Simulation summary

Li3Ni2Cr3O8 in F222
functional: r2SCAN+U
net magnetization: 0.00 μB per atom

Zr2Ni3ZnGa2 in P-4m2, no. 115
functional: r2SCAN+rVV10
mean atomic volume: 14.3 A^3/atom

RaZnBi2 in I4/mmm, no. 139
functional: r2SCAN+rVV10
crystallographic density D_x: 8.81 g/cm3
formation energy with respect to competing phases: 5 meV/atom
E_coh: 2.66 eV atom⁻¹
DOS at E_F: 0.17 per eV per atom

Fe2SeS in P4mm, no. 99, transition: Néel
functional: r2SCAN linear response
Weiss temperature from linear-response exchange parameters: -1262 K
spin-wave bandwidth (linear response): 266 meV
magnon velocity v_m calculated by the linear-response method: 98.9 km/s

Yb3(PO4)2 in R-3m, no. 166
functional: PBE
formation enthalpy: -2.69 eV atom⁻¹

lanarkite-type Pb2MoO5, compare: mixture
functional: RPBE against the same mixture
RPBE reaction energy for formation from the competing phases: -40 meV/atom

Sn9Si16O30S20 in C2, no. 5
functional: r2SCAN+rVV10
computed direct gap E_g^dir: 1.86 eV

NaRu2P2 in I4/mmm, no spin
functional: r2SCAN
mean atomic volume: 15.5 A^3/atom

Cs2LiScI6 in P-3m1, no. 164
functional: DD-r2SCANH with spin-orbit coupling
computed band gap E_g: 4.16 eV

KLi2AlF6 in P6_3mc, no. 186
functional: r2SCAN
net magnetization: 0.00 μB per atom

NaPt in P6_3/mmc, no. 194
functional: r2SCAN+rVV10
crystallographic density D_x: 9.41 g/cm3
formation energy with respect to competing phases: 82 meV/atom
E_coh: 3.81 eV atom⁻¹
DOS at E_F: 0.32 per eV per atom

LuHfF7 in P2_1, no. 4
functional: r2SCAN
net magnetization: 0.00 μB per atom

ZrCu2Zn in Fm-3m, no. 225
functional: PBE
net magnetization: 0.00 μB per atom

CsKRh2Te4 in R-3m, no. 166
functional: r2SCAN
bulk elastic modulus: 45 GPa

KLiSi2O5 in P2_1, no. 4
functional: r2SCAN+rVV10
bulk elastic modulus: 47 GPa

TlTmTe2 in P63/mmc
functional: r2SCAN+rVV10
shear modulus: 18.8 GPa
E: 48.2 GPa